Computed values

InPS (P213, cubic) by r²SCAN -> ρ 4.60 g/cm3, decomposition energy (negative if stable) 122 meV per atom, crystal binding energy relative to isolated atoms 3.30 eV per atom
PdPtBe2 (P4/mmm, tetragonal) by r²SCAN -> ρ 11.80 g/cm3, decomposition energy (negative if stable) 8 meV per atom, crystal binding energy relative to isolated atoms 5.03 eV per atom, density of states at the Fermi level 0.24 per eV per atom
Sc4Rh7As6 (Im-3m) by r²SCAN -> ρ 8.31 g/cm3, decomposition energy (negative if stable) -21 meV per atom, crystal binding energy relative to isolated atoms 5.24 eV per atom, density of states at the Fermi level 0.40 per eV per atom
Cu2PtO3 (Cccm) by r2SCAN+U -> ρ 8.93 g/cm3, decomposition energy (negative if stable) -3 meV per atom
spinel MgRh2O4 by r²SCAN -> ρ 6.26 g/cm3, decomposition energy (negative if stable) -8 meV per atom, crystal binding energy relative to isolated atoms 4.92 eV per atom
Zr7Fe22 (Fm-3m, cubic) by r²SCAN -> ρ 7.47 g/cm3, decomposition energy (negative if stable) 38 meV per atom, crystal binding energy relative to isolated atoms 5.03 eV per atom, density of states at the Fermi level 0.51 per eV per atom
YIn2N3 (Cmc21, orthorhombic) by r²SCAN -> ρ 6.10 g/cm3, decomposition energy (negative if stable) 84 meV per atom, crystal binding energy relative to isolated atoms 4.51 eV per atom
NiBe4Zn (F-43m, cubic) by r²SCAN -> ρ 5.00 g/cm3, decomposition energy (negative if stable) -4 meV per atom, crystal binding energy relative to isolated atoms 3.78 eV per atom, density of states at the Fermi level 0.17 per eV per atom
W2Si3As3TeS3 (P-6, hexagonal) by r2SCAN+rVV10 -> ρ 5.63 g/cm3, decomposition energy (negative if stable) 54 meV per atom, crystal binding energy relative to isolated atoms 4.73 eV per atom
LaNdRhIrO6 (Cm) by r²SCAN -> ρ 9.15 g/cm3, decomposition energy (negative if stable) 75 meV per atom
MgCoRhS4 (Imma, orthorhombic) by r²SCAN -> ρ 4.25 g/cm3, decomposition energy (negative if stable) 54 meV per atom, crystal binding energy relative to isolated atoms 4.22 eV per atom
Sc3MgZr4VTc15 (P3m1) by GGA-PBEsol -> ρ 8.62 g/cm3, decomposition energy (negative if stable) 35 meV per atom, density of states at the Fermi level 0.99 per eV per atom
MgCo2S4 (Fd-3m) by r²SCAN -> ρ 3.87 g/cm3, decomposition energy (negative if stable) 71 meV per atom, crystal binding energy relative to isolated atoms 4.06 eV per atom
SnTe (Pnma) by r²SCAN -> ρ 6.07 g/cm3, decomposition energy (negative if stable) 10 meV per atom, crystal binding energy relative to isolated atoms 3.02 eV per atom [lab value: SnTe (Fm-3m): cohesive energy = 568 kJ/mol (heats of formation); SnTe (β, cubic, Fm-3m): density = 6.445 g/cm³]
CoPtO3 (R-3, rhombohedral) by r2SCAN+U -> ρ 9.28 g/cm3
K2BaYSe3I (P21/m, monoclinic) by r²SCAN -> ρ 4.01 g/cm3, decomposition energy (negative if stable) 71 meV per atom, crystal binding energy relative to isolated atoms 4.07 eV per atom
La(NH2)I2 (Cmcm, orthorhombic) by r2SCAN+D4 -> ρ 4.49 g/cm3
Hf3B4Se (P-6m2, hexagonal) by r²SCAN -> ρ 11.38 g/cm3, decomposition energy (negative if stable) 72 meV per atom, crystal binding energy relative to isolated atoms 6.87 eV per atom, density of states at the Fermi level 0.11 per eV per atom
K3MoO4 (Pnma, orthorhombic) by r2SCAN+U -> ρ 3.11 g/cm3, decomposition energy (negative if stable) 7 meV per atom
TcBe3 (Pm-3m, cubic) by r²SCAN -> ρ 5.41 g/cm3, decomposition energy (negative if stable) 55 meV per atom, crystal binding energy relative to isolated atoms 4.70 eV per atom, density of states at the Fermi level 0.35 per eV per atom
SiP4 (R-3m, rhombohedral) by r²SCAN -> ρ 3.38 g/cm3, decomposition energy (negative if stable) 241 meV per atom, crystal binding energy relative to isolated atoms 3.51 eV per atom, density of states at the Fermi level 0.33 per eV per atom
LiMgGe (Pnma, orthorhombic), no spin by r²SCAN -> ρ 3.25 g/cm3, crystal binding energy relative to isolated atoms 2.66 eV per atom, density of states at the Fermi level 0.247 per eV per atom
TiSn2GeO6 (R3m, rhombohedral) by r²SCAN -> ρ 6.29 g/cm3, decomposition energy (negative if stable) 198 meV per atom, crystal binding energy relative to isolated atoms 5.13 eV per atom
ZnGa2O4 (P4122, tetragonal) by r²SCAN -> ρ 6.22 g/cm3, decomposition energy (negative if stable) 46 meV per atom, crystal binding energy relative to isolated atoms 4.61 eV per atom [lab value: ZnGa2O4 (Fd-3m): density = 6.1544 g/cm³]